[rev-vdW-DF2//r²SCAN+rVV10] pristine TiN(100), reaction MoO2Cl2 → MoO2Cl2* (between the inhibitors) at a full inhibitor layer of 1-hexyne (bound by BuCCH → C6H9* + ½ H2; 5.6 per nm²), less one molecule per cell,, 1.78 nm² cell (remark: not checked against measurements; the top may be a constrained point on the way into the layer): ΔE_TS (vs. separated reactants) = -0.17 eV, surface reaction barrier starting from the adsorbed state = 0.38 eV